compound	space group	method	mean distance from the Pt site to its 4 nearest neighbours [Å]
Zr4PtSi4	C2/m	r2SCAN	2.421